PBEsol predicts that Sn_6 on clean GaAs(110) (lowest form found, unreacted with the surface) (remark: the same calculation in r2SCAN+rVV10 missed its lab check; the flat form isn't level) has an E_b = [n E_adatom/slab − E_cluster/slab − (n − 1) E_slab]/n of 0.45 eV, an E_(N−1) + E_1 − E_N (adsorbed clusters and isolated adatom) of 0.68 eV, a fragmentation energy into adsorbed clusters of 4 and 2 atoms of 1.06 eV and a fragmentation energy into adsorbed clusters of 3 and 3 atoms of 1.29 eV.
rev-vdW-DF2//r2SCAN+rVV10 predicts that the ligand transfer Cl* + Hacac → acac* + HCl, which hands acac to a top Ga atom (originally bonded to 3 N and 2 Cl) on GaN(0001) with 3 Cl per 4 outermost Ga atoms (1.05 nm² cell) (remark: r2SCAN+rVV10 missed its lab check on barriers; a higher saddle may lie on the way; includes a rearrangement after desorption; other bonds change too; the polar slab has an unscreened field) has an E_a,overall (largest rise from any state to a later one, incl. desorption) of 1.24 eV.
r2SCAN predicts that an O atom (bonded to 3 In at 2.08 to 2.14 Å) in a-InZnO (In:Zn = 5:1) (defect-free, quenched sample 5) (remark: such values missed their lab check; a learned potential made the glass; the sign means little, as η is near 1) has a ¹⁷O quadrupolar coupling constant C_Q of 4.28 MHz and a quadrupolar asymmetry of 0.90.
r2SCAN predicts that P at the coincidence interface of Ru(0001) with TiN(001) (one solute atom per 1.01 nm², matched at 16:11 surface cells, rotated by 4.3°, TiN strained by 3.1% and -0.2%) (remark: this method missed its lab check; an idealized interface, with no sites tried inside the TiN) has a Rice-Wang change in cleavage work per impurity atom (negative when embrittling), impurity left on the Ru side of the cleaved interface of -0.65 eV and a change in work of separation per area for cleavage that leaves the solute on ruthenium of -0.10 J/m².
PBEsol on r2SCAN geometries predicts that an Ni atom dissolved interstitially in amorphous MgAl₂O₄ (charge 0, mean over cells' lowest sites) (remark: not checked against measurements; a learned potential made the glass) has a solution energy with bulk nickel as the reference state of 2.21 eV and an incorporation energy relative to an isolated Ni atom of -3.25 eV.
harmonic transition-state theory on r2SCAN+rVV10//rev-vdW-DF2 predicts that the surface reaction MoOCl₄_ads → MoCl₄_ads + O_ads on Mo(321) with 10.8 × 10¹⁴ cm⁻² of preadsorbed NH (1.11 nm² cell) (remark: the same calculation in rev-vdW-DF2 missed its lab check on clean surfaces' barriers; the layer rearranges into a higher form than its reference, and a lower one may exist; a pose with a barely broken bond is lower; an adsorbed state may be short-lived; only an estimate, as no saddle converged; may be too fast, as any rise to the separated fragments isn't counted) has a 200 °C forward rate constant, log10(k/s⁻¹) of 5.5, a 300 °C forward rate constant, log10(k/s⁻¹) of 6.8 and a 400 °C forward rate constant, log10(k/s⁻¹) of 7.6.
r2SCAN on HSE06 geometries gives the S_C–B_Si complex in 4H-SiC (4H polytype, charge 0, spin 1/2, on the hexagonal site of C and the hexagonal site of Si, about Cs symmetry, nucleus: Si with 4 C at 1.88 to 1.90 Å, 2.83 Å from the atom with the most spin) (remark: the cell is far too small for this state; sensitive to the k-mesh; the isotropic part lacks core polarization) a ²⁹Si Fermi contact term of 4.63 MHz and a silicon-29 dipolar hyperfine coupling constant (A∥ − A_iso)/2 of -2.16 MHz.
HSE06 on r2SCAN geometries predicts that an In atom (with a share of the trapped electrons; neighbours O at 2.14, 2.20, 2.23 and 2.23 Å; nearest metal Zn at 2.58 Å; 1.97 Å from the defect) at an O vacancy with one H 3.0 Å away (charge -1; as H on metal; the missing O was bonded to 1 In, 1 Ga and 1 Zn; the metals nearest to the vacant site are Zn at 1.6 Å, In at 2.0 Å, Ga at 2.5 Å, Zn at 3.1 Å and Zn at 3.5 Å) in amorphous InGaZnO₄ quenched at 270 K/ps (remark: such values missed their lab check, which had only other elements; a learned potential made the glass; it may ionize in a larger cell; metals trap two of the electrons, and in HSE06 such forms are almost never as stable as charge +1; includes a lasting rearrangement of the glass) has a C_Q (e²qQ/h) of ¹¹⁵In of 387 MHz and a quadrupolar asymmetry of 0.62.
TASK gives an O vacancy near the interface of SiO2 on GaN(1-100) (5.4 Å into the amorphous SiO2 from interface 1, at a site bonded to 2 Si) (remark: one site in one model; shallow levels aren't counted) a thermodynamically stable charge state for E_F at the GaN valence band maximum of 2 e and a lowest-energy charge state with the Fermi level at the GaN CBM of 0.00 e.
HSE06 ΔSCF on r2SCAN+rVV10 geometries predicts that an O atom (in H5O3Si2; bonded to H and O; accepting an H bond from O, donating an H bond to O) of the adsorbed product of the step O-SiH2(SiH3)* + O3 → O-SiH(SiH3)(OOOH)* (earlier: Si3H8 binds at O-H and loses SiH3 as SiH4) on (101) surface of α-cristobalite SiO₂ with a single-silanol density of 4.9 nm⁻² (coverage 0.61 per nm²) (remark: its lab check passed, but had no case like this; the product may have lower forms; less sure, as electrons probably drifted into a level that the hole pulls down) has a BE(O 1s) relative to E_vac of the surface prior to adsorption (single-line experimental calibration) of 539.50 eV and an O 1s chemical shift referenced to the substrate's own O 1s line of 1.55 eV.
ωB97X-D3(BJ) gives BBr₃ + GeH₄ → BHBr₂ + GeH₃Br (gas-phase ligand exchange) a new B–H bond length in the first product of 1.19 Å, a Mayer bond index for the B-H bond formed in the first product of 0.99, a q_Hirshfeld(B) in product 1 of 0.12 e, a Ge-Br distance (new bond, second product) of 2.30 Å, a Mayer bond order between the newly bonded Ge and Br atoms in the second product of 1.01 and a Hirshfeld charge on Ge in the second product of 0.30 e.
PBEsol ΔSCF on HSE06 geometries gives an In atom (bonded to 5 O at 2.08 to 2.15 Å; 3.3 Å from the defect's centre; 1.4 Å into the amorphous In2O3 from the interface) at an O vacancy with 2 La in place of 2 Hf beside it (charge +2; 1.5 Å into the amorphous HfO2 from the interface) in a stack of amorphous In₂O₃ with an amorphous HfO₂ overlayer (remark: atoms' shifts narrowly missed their lab check; one small model of the interface; includes a wider rearrangement of the stack) an indium 3d binding energy minus its average over the interior of the amorphous In₂O₃ lacking the defect of 0.29 eV, an In 3d ΔBE (initial-state part, ref. mean BE inside a-In₂O₃ without the defect) of 0.30 eV and a core-hole screening part of the indium 3d XPS peak shift from the mean position inside the defect-free amorphous In₂O₃ layer of -0.01 eV.
optB88-vdW//rev-vdW-DF2 predicts that transfer of PF₃ from adsorbed Co(PF₃) to the Co/Si-terminated CoSi₂(110) surface, leaving Co* (remark: this method puts whole depositions too far uphill) has an energy change of the surface reaction, each species adsorbed on its own of -0.24 eV.
transition-state theory on RPBE with PBEsol's prefactor predicts that a single Fe adatom at an A step (with a square microfacet) of Pd(111) (remark: the same calculation in r2SCAN+rVV10 missed its lab check on barriers; the adatom is metastable, as it's lower once it enters or rearranges the surface; the slab's magnetism may be an artefact) has a Γ_hop per path on the terrace at 25 °C of 3.8e+10 s⁻¹ and a Γ_hop per path on the terrace at 100 °C of 9.2e+10 s⁻¹.
r2SCAN gives ZrO₂ in P2₁/c (baddeleyite structure, axes a < b < c, β = 99°, in shear on (011) along [100], other stresses relaxed) a separation of the zirconium–oxygen neighbours most extended by the load when sheared to 0% strain of 2.259 Å, a separation of the zirconium–oxygen neighbours most extended by the load when sheared to 1.4% strain of 2.276 Å, a separation of the zirconium–oxygen neighbours most extended by the load when sheared to 3.5% strain of 2.300 Å, a separation of the zirconium–oxygen neighbours most extended by the load when sheared to 7% strain of 2.348 Å, a separation of the zirconium–oxygen neighbours most extended by the load when sheared to 10.5% strain of 2.405 Å and a separation of the zirconium–oxygen neighbours most extended by the load when sheared to 12.2% strain of 2.444 Å.
r2SCAN predicts that an In atom (bonded to 6 O at 2.15 to 2.24 Å) in a-InGaO (In:Ga = 3:1) (defect-free, quenched sample 6) (remark: such values missed their lab check, which had only other elements; a learned potential made the glass) has a C_Q (e²qQ/h) of ¹¹⁵In of 135 MHz and a quadrupolar asymmetry of 0.23.
HSE06 ΔSCF on r2SCAN+rVV10 geometries predicts that a Cl atom (in CH3Cl2Si; bonded to Si, and to Hf of the surface; one of 2 alike) of reacted SiMeCl3 (split into CH3Cl2Si (on Hf and O) and Cl (on Hf)) on clean m-HfO₂(1̄11) (coverage 0.76 per nm²) (remark: its lab check passed, but had no case like this; other products may be lower) has a BE(Cl 2p3/2) relative to E_vac of the surface prior to adsorption (single-line experimental calibration) of 205.59 eV.
a collision-limit estimate on ωB97M-V//PBE0-D3(BJ) gives the gas-phase reaction Mo(CO)5(PF3) → Mo(CO)4(PF3) + CO (remark: not checked against measurements) an upper bound on log10(k∞/s⁻¹) at 200 °C of 0.9, an upper bound on log10(k∞/s⁻¹) at 300 °C of 3.9 and an upper bound on log10(k∞/s⁻¹) at 400 °C of 6.1.
r2SCAN with HSE06 band edges predicts that the point defect Mnᵢ in beta-MoSi₂ in P6₂22 (remark: an unsure finite-size correction; a lower state may be missing; less sure for a partly filled d or f shell; a charge may not be stable; this method missed its lab check) has an ε(-/2-) − E_v of 0.36 eV and an E_c − ε(-/2-) of 0.18 eV.
PBEsol on r2SCAN+rVV10 geometries gives a wurtzite Al₀.₆₇Sc₀.₃₃N(0001) film sandwiched between Ti-terminated TiN(111) electrodes under short-circuit conditions (8 cation planes thick, ordered alloy with zigzag chains of the rarer cation, rock-salt TiN strained to fit the film, single domain, with Ga in place of all the outermost cations at its top interface, at the top electrode) (remark: the same calculation in r2SCAN+rVV10 missed its lab check; the electrode is strained by up to 5.6%; an interface reacted; carriers spilled into the film in r2SCAN+rVV10, so barriers and fields reflect a pinned band edge, not the interface; includes any change in the interface's bonding) a switching-induced shift of the electron injection barrier (P away from minus toward the electrode) of -1.17 eV.
rev-vdW-DF2 predicts that N₂ on Ir(211) with 9.1 preadsorbed NH per nm² (1.09 nm² cell) (remark: the layer rearranges into a higher form than its reference, and a lower one may exist) has a net QTAIM charge on the adsorbate of -0.25 e, a work function shift upon adsorption of 0.31 eV and a highest harmonic vibrational frequency of the adsorbate of 2108 1/cm.
DD-r2SCAN predicts that the V_In–Ga_In complex in bixbyite In₂O₃ in Ia3̄ (on the In site with 6 O neighbours at a mean 2.19 Å and the In site with 6 O neighbours at a mean 2.19 Å, net spin 2 μB at charge +1 and 1 μB at charge 0) (remark: the same atoms are lower as another defect; such values missed their lab check) has an E(q = +1, R_eq of q = 0) − E(q = +1, R_eq of q = +1) of 1.07 eV, a HR factor, q = +1, starting at the q = 0 geometry of 34, an effective phonon frequency ħΩ for charge state +1 in the +1/0 configuration coordinate diagram of 28 meV, an E(q = 0, R_eq of q = +1) − E(q = 0, R_eq of q = 0) of 1.18 eV, a HR factor, q = 0, starting at the q = +1 geometry of 34 and an effective phonon frequency ħΩ for charge state 0 in the +1/0 configuration coordinate diagram of 31 meV.
PBEsol gives wurtzite-structure ZnO containing 8.33 at.% lithium and 8.33 at.% aluminum relative to total cations (stress-free, one quasi-random Zn40Li4Al4O48 cell, uniform polarization reversal through the layered hexagonal structure) (remark: the same calculation in r2SCAN+rVV10 missed its lab check; real films switch at far lower fields) an E_c,int from the path's maximum slope, forward direction of 15.7 MV/cm and an intrinsic coercive field from the maximum slope of the switching path, backward of 14.8 MV/cm.
r2SCAN+rVV10 gives a free-standing (111) film of 5 cation layers cut from cubic (fluorite, Fm-3m) CeO2 (with 3 NH3 taken up on each face per 51 Å² cell) (remark: not checked against measurements; some molecules are loosely bound and turn easily; sensitive to the arrangement of H; the k-mesh can miss a band edge) a mean electron affinity χ of the two faces, referenced to the bulk conduction band minimum of 3.04 eV.
ωB97M-V/SMD//B3LYP-D4 gives the aqueous cleavage of the Ta-O bond of TaO(OH)2-OTaO(OH)2 (a cluster model of Ta2O5) by F⁻ (no further explicit waters, etchant at 1 mol/L, a path on which the metal first binds the new group) (remark: this method missed its lab check; the change with temperature is unreliable; the metal has fewer neighbors than in many solids, so may react far more easily than its film; the metal may hold too few waters; with so few waters the barrier may be far off; ωB97M-V's barriers on metals are below measured ones; forms with a further bridge, which can be much lower, were left out) a largest free energy barrier at 80 °C measured from the reactants or any preceding minimum of 83.8 kJ mol⁻¹ and a decadic logarithm of the Eyring–Polanyi rate per bond in s⁻¹ at 80 °C with etchant at 1 mol dm⁻³ of 0.5.
RPBE predicts that interstitial H diffusion along the (011) twin boundary in C54-type TiSi₂ (with a the shortest axis and c the longest) (remark: not checked against measurements) has a segregation energy referenced to the identical defect in bulk TiSi₂ (negative values favor segregation) of -0.43 eV.
RPBE predicts that a single W adatom at a close-packed step on vicinal Nb(110) (remark: the adatom is metastable, as it's lower once it enters or rearranges the surface; the slab's magnetism may be an artefact) has a relative energy of the lower-edge step site (terrace = 0) of -1.134 eV.
PBEsol predicts that a single Fe adatom on a MoTe₂ monolayer (remark: the same calculation in r2SCAN+rVV10 missed its lab check on metal adatoms) has an adsorption energy relative to the free atom (negative = bound) of -2.385 eV.
ωB97X-D3(BJ) predicts that the transition state of the gas-phase abstraction Ir(EtCp)(CO)2 + OH → Ir(cyclo[C(CH2CH2)CHCHCHCH])(CO)2 + H2O (doublet path) has an absolute frequency of the imaginary mode of 1232 1/cm, a net Hirshfeld charge on the first reactant moiety of 0.16 e and an integrated spin density on the atoms of reactant 1 of 0.40.
B2GP-PLYP-D3(BJ)//ωB97X-D3(BJ) gives the gas-phase dissociative ionization e⁻ + Fe(CO)3(thf) → Fe(CO)2(thf)⁺ + CO + 2 e⁻ (thf: tetrahydrofuran) (remark: not checked against measurements; spin-contaminated) a reaction threshold energy from thermochemistry at 0 K of 7.12 eV.
PBEsol ΔSCF on r2SCAN geometries gives a Ta atom (bonded to 4 O at 1.72 to 1.94 Å; 3.0 Å into the amorphous Ta2O5 from the electrode's outer plane) in a stack of amorphous Ta2O5 between TiN(001) electrodes (remark: atoms' shifts narrowly missed their lab check; one small model of the interface; a final state screened by an electron from the metal, up to 1 eV under the poorly screened one; the oxide's binding energies are probably too high) a shift in Ta 4f core-electron binding energy (CEBE) on going from TaF₅ gas (vacuum-level zero) to the solid (Fermi-level zero) of -10.23 eV.
PBEsol on rescaled r2SCAN geometries gives Pt₂Si in I4/mmm a bulk density of states at the Fermi energy of 0.248 states/(eV atom).